Computed values

CdSnO$_3$ [C2/m], V$_\text{Cd}^{×}$ defect, 30 atoms/cell by DFT-PBE → mean outward relaxation of the nearest neighbours around the defect 0.116 Å, maximum host-atom displacement 0.576 Å
LuYTa$_2$O$_8$ [C2] by DFT (r2SCAN) → cell parameter a 6.953 Å, cell length b 10.90 Å, c-axis length 5.042 Å, cell angle beta (conventional cell) 130.8 °
W4Re [R-3m] by DFT-PBEsol → calculated electronic band gap 0.00 eV
SnGeS$_4$ [P2/m], two-dimensional crystal, 1-layer by PBE0@PBE → valence band maximum below the vacuum level 7.44 eV
Sc$_3$InGa$_2$N$_6$ [P3m1] by DFT (LDA) → m$_h$* (harmonic average over directions) 0.640 m_0, mixing energy relative to ScInN$_2$ and ScGaN$_2$ in the P3m1 structure 21.52 meV atom⁻¹
C [R$\bar{3}$m], two-dimensional crystal, 3-layer stack by HSEsol → calculated electronic band gap 0.00 eV; vs experiment: C (graphene, P6/mmm): band gap 0.0 eV (monolayer)
PbSiGe$_2$ [P3m1] by DFT-PBE → cell parameter a 4.232 Å, c-axis length 14.07 Å, calculated density 5.790 g cm⁻³, mean distance to the closest neighbouring atom 2.532 Å, minimum atomic pair distance r$_{min}$ 2.409 Å
K$_2$TaNbO$_6$ [P4/mmm], Ti$_\text{Ta}$ defect, on 1 of 4 sublattice sites by DFT (LDA) (remark: doubtful) → ΔE$_{sub}$ 2.12 eV
Mo$_3$WS$_4$Se$_4$ [R3m], two-dimensional crystal, 1-layer by PBE+D3(BJ) (remark: doubtful) → electron affinity 3.57 eV
2H-SiC, (10$\bar{1}$0) facet, 10.7-Å-thick slab passivated with hydrogen by DFT (r2SCAN) → valence band maximum below the vacuum level 5.12 eV
AlGaP$_2$ [P3m1], (11$\bar{2}$0) facet, 3.9 Å thick film by DFT-PBEsol (remark: doubtful: it includes the strain energy of another functional's geometry) → specific surface energy 0.76 J/m^2
BaSrTiPbO$_6$ [Pmm2] by DFT-PBE → K$_0$ 92 GPa